Compound	Theory	Result
Zn(pyrazine)2NbOF5 at +1.5% strain	our DFT code (rVV10)	largest free sphere diameter D_f 3.56 Å; BE of CO2 54.2 kJ/mol; BE of C2H2 58.9 kJ/mol; binding energy of xenon 45.1 kJ/mol
[Mg(SiF6)(pyrazine)2]_n (ε = +1.5%)	our DFT code (rVV10)	largest free sphere diameter D_f 3.68 Å; BE of CO2 48.0 kJ/mol; BE of C2H2 53.2 kJ/mol
[Ni(ZrF6)(pyrazine)2]_n (ε = +2%)	r2SCAN-D4 geometry with van der Waals radii	largest free sphere diameter D_f 3.16 Å
Ca(pyrazine)2GeF6	r2SCAN-D4 geometry with van der Waals radii	largest free sphere diameter D_f 4.03 Å
Cd(cyanogen)(pyrazine)TaOF5 at −2% strain	VASP (PBE-D3)	largest free sphere diameter D_f 2.68 Å; BE of CO2 34.4 kJ/mol; BE of C2H2 45.5 kJ/mol